First-principles data

## In₃AlP₃As (Pmm2)
r2SCAN meta-GGA results
mean atomic volume: 25 Å³ per atom